Calculated properties

Q: What does RPBE//rev-vdW-DF2 give for the elementary step NH₃* + Cl* → NH₂* + HCl* on Mo(321) (remark: not checked against measurements)?
A: The reaction energy with each species adsorbed separately is 1.55 eV.

Task: estimate the RPBE//rev-vdW-DF2 result for the surface reaction CH₃O_ads → CH₃_ads + O_ads on RhAl(110), Al/Rh termination (remark: not checked against measurements).
Answer: reaction energy with each species adsorbed separately -0.17 eV

Task: estimate the HSE06 ΔSCF on r2SCAN geometries result for the C-Si pair (C_O–Si_Ga) in beta-gallium oxide (charge -1, on the O site with 4 Ga at 1.87 to 2.07 Å and the Ga site with 4 O at 1.84 to 1.87 Å, atom: C with 1 Si at 1.76 Å and 3 Ga at 1.95 to 2.00 Å, part of the defect) (remark: such values missed their lab check).
Answer: C 1s core-level shift with respect to the carbon interstitial in the +4 charge state -12.09 eV

Task: estimate the HSE06-D3(BJ)//r2SCAN+rVV10 result for a neutral Sn atom on Si's site in clean Si(001)-2×1, with its top layer of P (periodic cell with a 2.36 nm² cross section) (remark: r2SCAN+rVV10 missed its lab check).
Answer: segregation energy from the ninth atomic layer to the second atomic layer (negative if favourable) -0.55 eV, segregation energy from the ninth atomic layer to the third atomic layer (between the dimer rows) (negative if favourable) -0.49 eV, segregation energy from the ninth atomic layer to the fourth atomic layer (between the dimer rows) (negative if favourable) -0.34 eV, segregation energy from the ninth atomic layer to the fourth atomic layer (under a dimer row) (negative if favourable) 0.29 eV and segregation energy from the ninth atomic layer to the sixth atomic layer (negative if favourable) -0.01 eV